CuS2V (R3m)
functional: r²SCAN
conduction-band density-of-states effective mass: 4.9 m_e
300 K effective density of conduction-band states NC: 2.7e+20 cm⁻³
E(next same-spin CB) − E(lowest CB): 0.28 eV
effective mass (holes): 3.2 m_e
mdh*: 4.9 m_e
valence-band effective DOS at room temperature: 2.8e+20 cm⁻³

tungsten sulfide selenide (P-3m1)
functional: r²SCAN+rVV10
conduction-band density-of-states effective mass: 1.5 m_e
300 K effective density of conduction-band states NC: 4.8e+19 cm⁻³
energy separation between the two lowest conduction bands: 0.00 eV
effective mass (holes): 0.77 m_e
mdh*: 0.77 m_e
valence-band effective DOS at room temperature: 1.7e+19 cm⁻³

NpHIBr (R3m)
functional: r²SCAN+rVV10
conduction-band density-of-states effective mass: 14 m_e
300 K effective density of conduction-band states NC: 1.3e+21 cm⁻³
E(next same-spin CB) − E(lowest CB): 0.00 eV
mdh*: 29 m_e
valence-band effective DOS at room temperature: 4e+21 cm⁻³
E(VB) − E(VB−1) in the spin channel of the valence-band maximum: 0.00 eV

Mg(SCN)2·4H2O (P21/c)
functional: r²SCAN+rVV10
conduction-band density-of-states effective mass: 0.82 m_e
300 K effective density of conduction-band states NC: 1.9e+19 cm⁻³
energy separation between the two lowest conduction bands: 0.36 eV
effective mass (holes): 4.1 m_e
mdh*: 4.9 m_e
valence-band effective DOS at room temperature: 2.7e+20 cm⁻³

CoTcO5 (C2/c)
functional: r²SCAN+U
conduction-band density-of-states effective mass: 1.5 m_e
300 K effective density of conduction-band states NC: 4.4e+19 cm⁻³
E(next same-spin CB) − E(lowest CB): 0.18 eV
effective mass (holes): 0.98 m_e
mdh*: 1.7 m_e
valence-band effective DOS at room temperature: 5.8e+19 cm⁻³

HP15 (P-1)
functional: r²SCAN+rVV10
conduction-band density-of-states effective mass: 0.89 m_e
300 K effective density of conduction-band states NC: 2.1e+19 cm⁻³
energy separation between the two lowest conduction bands: 0.11 eV
effective mass (holes): 0.81 m_e
mdh*: 1.7 m_e
valence-band effective DOS at room temperature: 5.5e+19 cm⁻³

NaAgPuCl6 (P-31c)
functional: r²SCAN+rVV10
conduction-band density-of-states effective mass: 14 m_e
300 K effective density of conduction-band states NC: 1.4e+21 cm⁻³
E(next same-spin CB) − E(lowest CB): 0.00 eV
absolute energy difference between the majority- and minority-spin conduction band edges: 1.11 eV
effective mass (holes): 5.4 m_e
mdh*: 5.4 m_e

Bi2SnTe4 (R-3m)
functional: r²SCAN+rVV10
conduction-band density-of-states effective mass: 0.33 m_e
300 K effective density of conduction-band states NC: 4.7e+18 cm⁻³
energy separation between the two lowest conduction bands: 0.17 eV
effective mass (holes): 0.23 m_e
mdh*: 0.79 m_e
valence-band effective DOS at room temperature: 1.7e+19 cm⁻³

AgMoF6 (P-1)
functional: r²SCAN+U
conduction-band density-of-states effective mass: 5.3 m_e
300 K effective density of conduction-band states NC: 3.1e+20 cm⁻³
E(next same-spin CB) − E(lowest CB): 0.03 eV
absolute energy difference between the majority- and minority-spin conduction band edges: 0.59 eV
effective mass (holes): 3.0 m_e
mdh*: 2.4 m_e

Cs2O3Ru (P-62c)
functional: r²SCAN+rVV10
conduction-band density-of-states effective mass: 44 m_e
300 K effective density of conduction-band states NC: 7.4e+21 cm⁻³
E(next same-spin CB) − E(lowest CB): 0.00 eV
mdh*: 48 m_e
valence-band effective DOS at room temperature: 8.4e+21 cm⁻³
E(VB) − E(VB−1) in the spin channel of the valence-band maximum: 0.00 eV

BaGeO2S (Cmcm)
functional: r²SCAN
conduction-band density-of-states effective mass: 0.52 m_e
300 K effective density of conduction-band states NC: 9.3e+18 cm⁻³
energy separation between the two lowest conduction bands: 1.01 eV
effective mass (holes): 1.6 m_e
mdh*: 1.6 m_e
valence-band effective DOS at room temperature: 5e+19 cm⁻³

Co(H2SeO3)2Cl2·2H2O (P21/c)
functional: r²SCAN+U+rVV10
conduction-band density-of-states effective mass: 8.2 m_e
300 K effective density of conduction-band states NC: 5.9e+20 cm⁻³
E(next same-spin CB) − E(lowest CB): 0.00 eV
effective mass (holes): 22 m_e
mdh*: 17 m_e
valence-band effective DOS at room temperature: 1.7e+21 cm⁻³

Cd2Na2O3 (P21/c)
functional: r²SCAN
conduction-band density-of-states effective mass: 0.24 m_e
300 K effective density of conduction-band states NC: 2.9e+18 cm⁻³
energy separation between the two lowest conduction bands: 3.45 eV
effective mass (holes): 0.92 m_e
mdh*: 1.2 m_e
valence-band effective DOS at room temperature: 3.1e+19 cm⁻³

Ca2V2O7 (C2/m)
functional: r²SCAN
conduction-band density-of-states effective mass: 6.7 m_e
300 K effective density of conduction-band states NC: 4.3e+20 cm⁻³
energy separation between the two lowest conduction bands: 0.00 eV
effective mass (holes): 4.7 m_e
mdh*: 7.3 m_e
valence-band effective DOS at room temperature: 5e+20 cm⁻³

LaY3V4O16 (C222)
functional: r²SCAN
conduction-band density-of-states effective mass: 1.2 m_e
300 K effective density of conduction-band states NC: 3.5e+19 cm⁻³
energy separation between the two lowest conduction bands: 0.33 eV
effective mass (holes): 4.7 m_e
mdh*: 6.6 m_e
valence-band effective DOS at room temperature: 4.2e+20 cm⁻³

CdHgSe2 (P-4m2)
functional: r²SCAN+rVV10
conduction-band density-of-states effective mass: 0.023 m_e
300 K effective density of conduction-band states NC: 8.6e+16 cm⁻³
energy separation between the two lowest conduction bands: 3.12 eV
effective mass (holes): 0.70 m_e
mdh*: 1.6 m_e
valence-band effective DOS at room temperature: 5.1e+19 cm⁻³